At the PBEsol level, RuPSe in P21/c shows a formation energy from the elements of -0.53 eV atom⁻¹. At the SCAN level, ordered CaMo0.5W0.5O4 in No. 13 (superlattice period 2 + 2) (remark: doubtful: it includes the strain energy of another functional's geometry) shows a formation energy from the elements of -2.84 eV atom⁻¹. According to PBEsol, RbKAgP in No. 40 has a formation energy from the elements of -0.32 eV atom⁻¹. According to PBEsol, MnMoIr6 in No. 164 (superlattice period 2 + 2) has a formation energy from the elements of -0.24 eV atom⁻¹. According to WC, Ni2Pd2Si in Cmmm (3 + 3 superlattice) (remark: doubtful: it includes the strain energy of another functional's geometry) has a formation energy from the elements of -0.30 eV atom⁻¹. According to r2SCAN, SrAuPb2 in No. 63 has a formation energy from the elements of -0.48 eV atom⁻¹. At the PET-OMat-S (machine-learned potential) level, ordered Ba0.5Ca0.5CuAs0.5Sb0.5 in No. 51 (superlattice period 1 + 1) shows a formation energy from the elements of -0.67 eV atom⁻¹. At the AM05 level, ZrMoMgC in No. 186 (remark: doubtful: it includes the strain energy of another functional's geometry) shows a formation energy from the elements of -0.26 eV atom⁻¹. At the PBEsol level, ordered Mo0.5W0.5PtPd in No. 25 (superlattice period 1 + 1) shows a formation energy from the elements of -0.28 eV atom⁻¹. According to PBEsol, TiCo2CuAlGa in No. 25 (superlattice period 1 + 1) has a formation energy from the elements of -0.39 eV atom⁻¹. According to r2SCAN, CsAg2IBrCl in No. 38 (superlattice period 1 + 1) has a formation energy from the elements of -1.05 eV atom⁻¹. At the SCAN level, ordered ZrSi0.5Ge0.5 in No. 26 (superlattice period 1 + 1) (remark: doubtful: it includes the strain energy of another functional's geometry) shows a formation energy from the elements of -0.93 eV atom⁻¹.